DFT results

Q: What does PBEsol give for Ag2InGaSe4 (space group P-3m1)?
A: The density of states within about 0.2 eV of the Fermi energy is 0.088 states/eV per atom.

Q: What does rVV10+SOC give for NbCoSe2 (space group P-4m2)?
A: The density of states within about 0.2 eV of the Fermi energy is 0.749 states/eV per atom, the largest atomic spin magnetic moment is 0.653 μB and the maximum absolute m_orb over all atomic sites is 0.025 μB.

Task: estimate the PBEsol result for Lu3ScHfN4 (space group Cm) (+4.5% shear strain between [010] and [100]).
Answer: density of states within about 0.2 eV of the Fermi energy 0.294 states/eV per atom, E_strained − E_unstrained 9.332 meV atom⁻¹ and shear stress 4.848 GPa

Q: What does MVS give for SrZrSb2 (space group R-3m)?
A: The density of states within about 0.2 eV of the Fermi energy is 0.152 states/eV per atom and the mean magnitude of the group velocity on the Fermi surface is 5.330 10⁵ m/s.

Q: What does r2SCAN give for Mo2Ir3Zn (space group P4/mmm)?
A: The density of states within about 0.2 eV of the Fermi energy is 0.505 states/eV per atom.

Q: What does PBEsol give for α-Fe2O3 (at 10 GPa)?
A: The density of states within about 0.2 eV of the Fermi energy is 0.754 states/eV per atom, the spin polarization near the Fermi level is -99.48 % and the largest atomic spin magnetic moment is 0.931 μB.
In experiments on Fe2O3 (α, corundum, R-3c) at ambient pressure, the ordered moment is 5 μB (for Fe, approximate, neutron diffraction).

Q: What does PBEsol give for ZrSiC2 (space group Pmm2)?
A: The density of states within about 0.2 eV of the Fermi energy is 0.403 states/eV per atom.

Q: What does r2SCAN give for V6PtAl (space group Pm-3)?
A: The density of states within about 0.2 eV of the Fermi energy is 1.142 states/eV per atom, the Voigt–Reuss–Hill shear modulus is 101.2 GPa, the isotropic Young's modulus in the Voigt–Reuss–Hill (VRH) scheme is 261.1 GPa, the single-crystal elastic constant C11 is 382.6 GPa, the single-crystal elastic constant C12 is 119.6 GPa and the single-crystal elastic constant C44 is 84.85 GPa.

Task: estimate the HSE06 result for GaSnBi (space group I4mm) (+1% biaxial strain in the (100) plane, other dimensions held).
Answer: density of states within about 0.2 eV of the Fermi energy 0.396 states/eV per atom, mean magnitude of the group velocity on the Fermi surface 13.00 10⁵ m/s, E_strained − E_unstrained 1.781 meV atom⁻¹ and direction-averaged in-plane stress σip (positive for tension) 1.188 GPa

Q: What does r2SCAN give for Cr2TiTe2Se2 (space group Cm) (-1% uniaxial strain along [100])?
A: The density of states within about 0.2 eV of the Fermi energy is 0.314 states/eV per atom, the spin polarization near the Fermi level is 48.18 % and the largest atomic spin magnetic moment is 3.220 μB.

Q: What does r2SCAN+rVV10 give for Sr2WAgO6 (space group C2/m) (+3.6% uniaxial strain along [001])?
A: The density of states within about 0.2 eV of the Fermi energy is 0.304 states/eV per atom.

Q: What does TASK give for Ba2Zr2S5 (space group P4/mmm)?
A: The density of states within about 0.2 eV of the Fermi energy is 0.385 states/eV per atom.

Task: estimate the TM result for Ti2V2CN3 (space group Cmmm) (+2.4% uniaxial strain along [001]).
Answer: density of states within about 0.2 eV of the Fermi energy 0.493 states/eV per atom

Task: estimate the GFN1-xTB (tight binding) result for ordered Sn0.5Si3.5C (space group Cm) (+0.8% biaxial strain in the (001) plane).
Answer: density of states within about 0.2 eV of the Fermi energy 0.043 states/eV per atom

Q: What does MVS give for Sc5Pt4Sn (space group P4/mmm)?
A: The density of states within about 0.2 eV of the Fermi energy is 0.591 states/eV per atom.

Q: What does PBEsol give for Ir3Au (space group P4/mmm)?
A: The density of states within about 0.2 eV of the Fermi energy is 0.783 states/eV per atom, the mean magnitude of the group velocity on the Fermi surface is 5.365 10⁵ m/s and the energy difference ΔE with respect to the I4/mmm phase is -140.6 meV atom⁻¹.

Task: estimate the PBEsol result for C49 ZrSi2.
Answer: density of states within about 0.2 eV of the Fermi energy 0.230 states/eV per atom, Voigt–Reuss–Hill shear modulus 103.2 GPa, isotropic Young's modulus in the Voigt–Reuss–Hill (VRH) scheme 247.1 GPa, Poisson's ratio (Voigt–Reuss–Hill average) 0.196, longitudinal sound velocity vl (polycrystalline) 7.391 km/s and transverse sound velocity vt of the polycrystalline aggregate 4.543 km/s
As measured, ZrSi2 (Cmcm) has a Young's modulus of 262.82 GPa (293 K) and a Poisson's ratio of 0.22.

Q: What does LDA (VWN) give for Ir3Si2 (space group P-3m1) (-2% biaxial strain in the (0001) plane)?
A: The density of states within about 0.2 eV of the Fermi energy is 0.210 states/eV per atom.

Task: estimate the r2SCAN result for Ca3TaO6 (space group C2/m) (+3% biaxial strain in the (100) plane).
Answer: density of states within about 0.2 eV of the Fermi energy 0.904 states/eV per atom, E_strained − E_unstrained 14.91 meV atom⁻¹ and direction-averaged in-plane stress σip (positive for tension) 5.925 GPa

Task: estimate the PBEsol result for Mo2GaC MAX phase (space group P63/mmc).
Answer: density of states within about 0.2 eV of the Fermi energy 0.565 states/eV per atom

Q: What does optB88-vdW give for ZrV2S (space group Cmcm)?
A: The density of states within about 0.2 eV of the Fermi energy is 0.588 states/eV per atom.

Q: What does r2SCAN give for ScRh4Ga3 (space group R-3m)?
A: The density of states within about 0.2 eV of the Fermi energy is 0.286 states/eV per atom, the Voigt–Reuss–Hill shear modulus is 80.06 GPa, the isotropic Young's modulus in the Voigt–Reuss–Hill (VRH) scheme is 211.2 GPa, the single-crystal elastic constant C11 is 302.4 GPa, the single-crystal elastic constant C12 is 146.0 GPa and the single-crystal elastic constant C13 is 131.9 GPa.

Task: estimate the TPSS result for ZrMo7 (space group P4/mmm).
Answer: density of states within about 0.2 eV of the Fermi energy 0.524 states/eV per atom

Q: What does r2SCAN-L give for Hf5AlRh4 (space group P4/mmm)?
A: The density of states within about 0.2 eV of the Fermi energy is 0.797 states/eV per atom.